When MgAl2SnS5 (P-3m1) is calculated with r²SCAN+rVV10 with independent particles and HSE06's gap, the spread of the onset of absorption between polarisations is 0.16 eV, the electronic permittivity by independent particles is 6.35, the limiting solar efficiency of a film 500 nm thick is 11.1 % and the absorption coefficient at 589 nm is 9.59 per μm.